{"formula": "Dy2NiSn6", "sg": "Cmmm", "case": "(001) surface, ending in Dy2Sn2 over NiSn4 and, on the other side, ending in NiSn4 over Dy2Sn2", "xc": "DFT-r2SCAN", "mean surface excess energy per unit area [J m-2]": 1.08, "average isotropic surface stress (positive = tensile) [N/m]": 1.0}
{"formula": "(100)-oriented orthorhombic La3Ni3Si7 surface", "sg": "Amm2, #38", "case": "top layer LaNi2Si4, then La2NiSi3 and, on the other side, top layer La2NiSi3, then LaNi2Si4", "xc": "DFT-r2SCAN", "mean surface excess energy per unit area [J m-2]": 1.36, "average isotropic surface stress (positive = tensile) [N/m]": 1.5}
{"formula": "(110)-oriented monoclinic La11Y5O24 surface", "sg": "C2, #5", "case": "top layer LaO2, then La3O4 and, on the other side, top layer LaO2, then Y2O", "xc": "DFT-r2SCAN", "mean surface excess energy per unit area [J m-2]": 0.98, "unoccupied surface-state position below the conduction band edge [eV]": 0.26, "average isotropic surface stress (positive = tensile) [N/m]": 0.3}
{"formula": "Fe5Si", "sg": "P-3m1", "case": "(0001) surface, ending in half a plane of Fe over Si and, on the other side, ending in half a plane of Fe over Fe and Fe", "xc": "DFT-r2SCAN", "mean surface excess energy per unit area [J m-2]": 2.46, "average isotropic surface stress (positive = tensile) [N/m]": 2.1}
{"formula": "A15 Nb3Al", "sg": "Pm-3n", "case": "(110) surface, ending in Al over Nb and, on the other side, ending in Nb over Nb and Nb", "xc": "DFT-r2SCAN", "mean surface excess energy per unit area [J m-2]": 2.30, "average isotropic surface stress (positive = tensile) [N/m]": 2.3}
{"formula": "(10-14)-oriented rhombohedral Ag4SnP10 surface", "sg": "R3m, #160", "case": "top layer 3 P, then Sn and, on the other side, top layer 3 P, then Ag", "xc": "DFT-r2SCAN", "mean surface excess energy per unit area [J m-2]": 0.62, "average isotropic surface stress (positive = tensile) [N/m]": -0.4}
{"formula": "L12 ScIr3", "sg": "Pm-3m", "case": "(100) surface, ending in ScIr over 2 Ir and, on the other side, ending in 2 Ir over ScIr", "xc": "DFT-r2SCAN", "mean surface excess energy per unit area [J m-2]": 2.80, "average isotropic surface stress (positive = tensile) [N/m]": 3.1}
{"formula": "Ag3InAl2Se6", "sg": "I-4", "case": "(103) surface, ending in 2 Se over Se and 3 Al and, on the other side, ending in 3 Ag over 2 Se", "xc": "r2SCAN+rVV10", "mean surface excess energy per unit area [J m-2]": 0.52, "average isotropic surface stress (positive = tensile) [N/m]": 0.1}
{"formula": "(100)-oriented tetragonal KEuCu2Te4 surface", "sg": "P4mm, #99", "case": "top layer KCuTe2, then EuCuTe2 and, on the other side, top layer EuCuTe2, then KCuTe2", "xc": "r2SCAN+rVV10", "mean surface excess energy per unit area [J m-2]": 0.48, "average isotropic surface stress (positive = tensile) [N/m]": 0.4}
{"formula": "(11-1)-oriented monoclinic Ba3Se4I2 surface", "sg": "C2/c, #15", "case": "top layer I, then Se and, on the other side, top layer I, then Ba", "xc": "r2SCAN+rVV10", "mean surface excess energy per unit area [J m-2]": 0.38, "average isotropic surface stress (positive = tensile) [N/m]": 0.4}
{"formula": "(001)-oriented orthorhombic Hf3TiN2 surface", "sg": "Amm2, #38", "case": "top layer Ti, then N and, on the other side, top layer Hf, then Hf2N", "xc": "DFT-r2SCAN", "mean surface excess energy per unit area [J m-2]": 2.27, "average isotropic surface stress (positive = tensile) [N/m]": 1.4}
{"formula": "(10-11)-oriented hexagonal BaGeTeO6 surface", "sg": "P-6c2, #188", "case": "top layer O, then Ge and O and, on the other side, top layer O, then Ba", "xc": "DFT-r2SCAN", "mean surface excess energy per unit area [J m-2]": 1.10, "average isotropic surface stress (positive = tensile) [N/m]": 0.1}